Simulation summary

- amorphous mixed oxide of indium, gallium and zinc in the atomic proportions 2:3:1, O atom (bonded to 1 In, 1 Ga and 1 Zn; 2.60 Å from the defect) at interstitial H (charge +1; as a hydroxyl; nearest metals Ga at 2.6 Å, Ga at 2.6 Å, In at 2.7 Å, Zn at 2.8 Å and Ga at 2.8 Å): r²SCAN (remark: not checked against measurements; a learned potential made the glass; includes a lasting rearrangement of the glass; without the cell's charged background, about 0.2 eV higher per unit of positive charge; with the core hole its sign may differ) initial-state O 1s binding-energy shift (relative to its element's mean in the defect-free film) -0.07 eV, initial-state O 1s binding-energy shift (relative to the same atom without the defect) -0.03 eV
- elementary step Si3H8* → SiH3SiH2SiH2* + H* on the Co/Si-terminated CoSi(100) surface precovered by 2.6 acac nm⁻², 1.56 nm² cell, acac: acetylacetonate: RPBE//rev-vdW-DF2 (remark: not checked against measurements; an adsorbate has partly split; it may split as it lands) reaction energy (each species adsorbed separately) 0.45 eV
- the reaction Rh(acac)(cod)* → Rh(cyclo[CH2CH2CHCHCH2CHCHCH])(acac)* + H* on Rh(111) precovered with 11.4 Al per nm², 1.57 nm² cell, acac: acetylacetonate, cod: 1,5-cyclooctadiene: rev-vdW-DF2 (remark: this method missed its lab check on clean surfaces' barriers; the layer has a lower arrangement that the search missed; the search may have missed a lower arrangement of the layer) energy of the transition state relative to the gas-phase reactant -2.73 eV
- an O vacancy with added H near the interface of SiO2 on the polar faces of GaN, 5.8 Å into the amorphous SiO2 from interface 1, the Ga face, (0001), of GaN against SiO2: r²SCAN (remark: one site in one model; not checked against measurements) binding energy (positive if bound) relative to interstitial H 3.9 Å into the amorphous SiO2 (Fermi level at the CBM of GaN) 0.64 eV
- amorphous GaF3, ligand transfer F* + Si(CH3)4 → CH3* + SiF(CH3)3, which hands CH3 to a top Ga atom (originally bonded to 5 F), surface unit cell of 1.39 nm²: rev-vdW-DF2//r2SCAN+rVV10 (remark: r2SCAN+rVV10 missed its lab check on barriers; one site of one small amorphous model) activation barrier (from the adsorbed state) 0.91 eV, transition-state energy (relative to the separated reactants) 0.44 eV, reverse barrier (from the adsorbed products) 1.35 eV
- α-cristobalite SiO2(101) with 4.9 single silanols per nm², etch step (*O)SnF3 + HF(g) → *OH + SnF4(g) (HF breaking the last Sn-O back bond; once the site has reacted with 2 HF; Sn in place of the reacting Si atom; the site also has a dative bond to *OH), 1.63 nm² cell: transition-state theory on HSE06-D3(BJ)//r2SCAN+rVV10 (remark: r2SCAN+rVV10 missed its lab check on barriers; the products lie above the transition state; this method's largest rise lies between other states) log10 of the rate of crossing the barrier in s⁻¹ (from the gas at 1 Torr, per free site, 25 °C) -3.4, log10 of the rate of crossing the barrier in s⁻¹ (from the gas at 1 Torr, per free site, 250 °C) -1.0, log10 of the rate of crossing the barrier in s⁻¹ (from the gas at 1 Torr, per free site, 600 °C) 0.4, log10 of the rate constant of crossing the barrier in s⁻¹ (from the adsorbed state, 25 °C) -3.3, log10 of the rate constant of crossing the barrier in s⁻¹ (from the adsorbed state, 250 °C) 3.5, log10 of the rate constant of crossing the barrier in s⁻¹ (from the adsorbed state, 600 °C) 7.1
- amorphous mixed oxide of indium, gallium and zinc in the atomic proportions 4:1:1, nearest metal to an H on metal at an O vacancy holding two H (charge +2): LAK on r2SCAN geometries (remark: such values missed their lab check, which had only other elements; a learned potential made the glass; some sites aren't minima in HSE06; some sites include a lasting rearrangement of the glass) size of the quadrupole coupling C_Q of ¹¹⁵In (mean over 6 sites where that is In) 177 MHz, size of the quadrupole coupling C_Q of ¹¹⁵In (lowest of 6 sites where that is In) 102 MHz, size of the quadrupole coupling C_Q of ¹¹⁵In (highest of 6 sites where that is In) 281 MHz, scatter (1σ) of the size of the quadrupole coupling C_Q of ¹¹⁵In (over 6 sites where that is In) 86 MHz, size of the quadrupole coupling C_Q of ¹¹⁵In (mean over the 3 sites where it's bonded to 4 O and 1 H) 249 MHz, size of the quadrupole coupling C_Q of ¹¹⁵In (mean over the 3 sites where it's bonded to 5 O and 1 H) 105 MHz
- 2H-MoTe2, Ag_{Mo}: r2SCAN+rVV10 with HSE06 band edges (remark: a further charge may be stable) highest stable charge 1 e
- amorphous Ga-Zn-O with Ga:Zn = 5:1, O atom (neighbours Ga at 1.83 Å (which has 4 O), Ga at 1.94 Å (4 O), Ga at 2.09 Å (5 O); 3.92 Å from the defect) at an O vacancy (charge +1; the missing O was bonded to 4 Ga; nearest metals Ga at 1.8 Å, Ga at 2.0 Å, Ga at 2.2 Å, Ga at 2.4 Å and Ga at 3.0 Å): LAK on r2SCAN geometries (remark: not checked against measurements; a learned potential made the glass; this form is never the stable one in HSE06) isotropic ¹⁷O hyperfine coupling -117 MHz, principal ¹⁷O hyperfine value (smallest in size) -107 MHz, principal ¹⁷O hyperfine value (middle in size) -108 MHz, principal ¹⁷O hyperfine value (largest in size) -137 MHz
- amorphous In-Zn-O with In:Zn = 2:1, In atom (bonded to 4 O and 1 H; to 5 O without the defect; 2.21 Å from the defect) at an O vacancy holding one H (charge +1; as H on metal; the missing O was bonded to 4 In and 1 Zn; nearest metals Zn at 2.1 Å, In at 2.3 Å, In at 2.3 Å, In at 2.5 Å and In at 2.7 Å): r²SCAN (remark: such values missed their lab check, which had only other elements; a learned potential made the glass) quadrupole coupling C_Q of ¹¹⁵In 186 MHz, field-gradient asymmetry η 0.68
- amorphous In-Ga-Zn oxide (In:Ga:Zn = 1:2:1), O atom (bonded to 2 In and 2 Zn; 3.95 Å from the defect) at an O vacancy (charge 0; the missing O was bonded to 1 In and 3 Ga; nearest metals Ga at 1.4 Å, In at 2.0 Å, Ga at 2.3 Å, Ga at 2.6 Å and Ga at 3.5 Å): r²SCAN (remark: such values missed their lab check; a learned potential made the glass) quadrupole coupling C_Q of ¹⁷O -2.00 MHz, field-gradient asymmetry η 0.68
- 2-atom Sn cluster on the bare, p(2×2)-reconstructed Ge(100) surface with buckled dimers, lowest-energy geometry found, no chemical reaction with the support: r2SCAN+rVV10 (remark: this method missed its lab check) binding energy per atom against isolated adatoms (positive if bound) 0.34 eV, energy to detach one atom as an isolated adatom 0.68 eV, binding energy per atom against free atoms (positive if bound) 3.53 eV
- 4H-SiC, (Cl_{C} + Ti_{Si}) complex, 4H host, defect charge +3, C site (C–Si 4 × 1.89 Å) and Si site (Si–C 4 × 1.88–1.89 Å): r²SCAN Bader charge of C (mean over 3 atoms 2.3 Å from the defect's centre) -2.45 e, Bader charge of Si (mean over 3 atoms 3.0 Å from the defect's centre) 2.70 e, Bader charge of C (mean over 5 atoms 3.4 Å from the defect's centre, the lower in value of 2 sorts there) -2.72 e, Bader charge of C (one atom 3.4 Å from the defect's centre, the higher in value of 2 sorts there) -2.58 e, Bader charge of Si (mean over 3 atoms 3.6 Å from the defect's centre) 2.70 e, Bader charge of C (mean over 3 atoms 4.4 Å from the defect's centre) -2.72 e
- amorphous ZnSnO3, reaction Sn-O + NH3 → Sn-NH2 + H-O of one molecule with one Sn-O bond, at one 2.04 Å bond picked as typical, with the attacked Sn bonded to 6 O, and the leaving O to 2 Sn and 1 Zn at angles of 127° and 128° to the bond, at the transition state: r2SCAN+rVV10 (remark: a learned potential made the glass; other bonds change too; a higher saddle may lie on the way) distance from the attacked Sn to the leaving O 2.26 Å, distance from the attacked Sn to the molecule's N 2.50 Å, distance from the molecule's N to the transferred H 1.62 Å, distance from the leaving O to the transferred H 1.02 Å
- CN adlayer on Al-terminated D0₂₃ ZrAl3(110), 1.47 nm² surface supercell: RPBE//rev-vdW-DF2 (remark: not checked against measurements; the surface itself rearranges; at best metastable in rev-vdW-DF2; lies above a mixture of thinner and denser layers in rev-vdW-DF2) mean formation energy per adsorbate (5.4 per nm², against CH4(g), NH3(g) and H2(g)) 2.74 eV
- HfF4 (100) surface, ligand transfer F* + SiCl2(CH3)2 → Cl* + SiFCl(CH3)2, which hands Cl to a top Hf atom (originally bonded to 6 F), surface unit cell of 1.52 nm²: HSE06-D3(BJ)//r2SCAN+rVV10 (remark: not checked against measurements) energy of the most strongly bound state found (relative to the separated reactants) -1.30 eV, reaction energy (from the most strongly bound state found to the separated products) 1.08 eV
- a-InGaZnO4 (6.9 OH/nm²), O atom (in C6H19N3OTa; bonded to H and Ta) of the adsorbed product of the step O-Ta(NMe2)4* + H2O → O-Ta(NMe2)3(OH)* + HNMe2 (earlier: Ta(NMe2)5 binds at O-H and loses NMe2 as HNMe2), adsorbed at an areal density of 0.86/nm²: r2SCAN ΔSCF on r2SCAN+rVV10 geometries (remark: its lab check passed, but had no case like this; one small patch, and a learned potential made the glass; the surface is metastable, as it has a lower form; the product may have lower forms) core-level O 1s binding energy (from the vacuum level of the adsorbate-free surface, calibrated to one measured line) 536.26 eV, core-level O 1s binding-energy shift (relative to the substrate's own line) 1.71 eV, initial-state part of the O 1s shift (relative to the substrate's own line) 0.38 eV, final-state (screening) part of the O 1s shift (relative to the substrate's own line) 1.33 eV
- Ga dangling bond (backed by two As and one O) with an added S near the Al2O3/cation-terminated In0.5Ga0.5As(001) interface, 0.4 Å below interface 1 on the In0.5Ga0.5As side, top Al2O3/cation-terminated In0.5Ga0.5As(001) interface: r²SCAN (remark: one site in one model; the site was built around H, so may be tight; a lower structure may be missing; the passivant also bonds to other atoms; not checked against measurements) passivation reaction energy (negative if exothermic) exchanging atoms with orthorhombic S8 (Fermi level at mid-gap of In0.5Ga0.5As) -0.65 eV, passivation reaction energy (negative if exothermic) from H2S, releasing H2 (Fermi level at mid-gap of In0.5Ga0.5As) -0.37 eV
- TiTaN2 (space group I41/amd), Cd migration by the vacancy mechanism, an ordered alloy, on N's site, paired with a vacancy of N: PBEsol on r2SCAN geometries (remark: not checked against measurements; activation energies built on it missed their lab check) migration barrier (along [010]) 2.69 eV, upper bound on the migration barrier (in all three dimensions) 2.75 eV, top of the highest hop in which the guest moves (above the lowest guest-vacancy pair) 1.71 eV
- pristine (110) face of NiAl, ordered monolayer of the thiol C6H6S (R-SH → RS* + ½ H2, R = phenyl): BEEF-vdW on rev-vdW-DF2 geometries (remark: not checked against measurements; a small difference, which magnifies errors) reaction energy per added molecule (on going from 3.46 to 4.33 per nm², negative if favourable) -1.0 eV
- gas-phase protolysis MoO2(acac)2 + HCl → MoO2(acac)Cl + Hacac, Hacac: acetylacetone (enol), acac: acetylacetonate: ωB97M-V//ωB97X-D3(BJ) Eckart tunneling factor at the highest transition state (100 °C) 1, Eckart tunneling factor at the highest transition state (200 °C) 1, Eckart tunneling factor at the highest transition state (300 °C) 1, Eckart tunneling factor at the highest transition state (400 °C) 1
- wurtzite AlN (space group P63mc, No. 186), N_{i}, M_tot = 2 μ_B at q = +1, M_tot = 1 μ_B at q = 0: HSE06 (remark: such values missed their lab check) relaxation energy (charge +1, from the geometry of charge 0) 1.32 eV, Huang Rhys factor (charge +1, from the geometry of charge 0) 27, effective phonon energy (charge +1, along the +1/0 configuration coordinate) 45 meV, relaxation energy (charge 0, from the geometry of charge +1) 1.22 eV, Huang Rhys factor (charge 0, from the geometry of charge +1) 21, effective phonon energy (charge 0, along the +1/0 configuration coordinate) 52 meV
- substitutional vanadium on an titanium site in a-Ti38B25N37, site-averaged: RPBE on r2SCAN geometries (remark: not checked against measurements; a learned potential made the glass; sites were chosen for an easy hop of the host's atom) binding energy to a neighbouring Ti vacancy (positive if they attract) -0.24 eV, barrier to hop into a neighbouring Ti vacancy 1.16 eV, activation energy of the vacancy hop relative to Ti's own (barrier difference less binding) 0.24 eV
- vacant O site near the boundary between non-crystalline La2O3 and non-crystalline SiO2, 2.9 Å from interface 2 in a-La2O3, coordinated by 4 La: HSE06 (remark: one site in one model; the carrier is trapped on other atoms nearby) net spin moment (charge state +1) 1 μB, shortest distance across the vacancy, La-La (charge state +1) 3.90 Å, largest Hirshfeld spin of one atom, on La (charge state +1) 0.27 μB